First-principles data

* Sc2AuIn intermetallic (P4/mmm): vdW-DF3-opt1 volume 20 Å³ per atom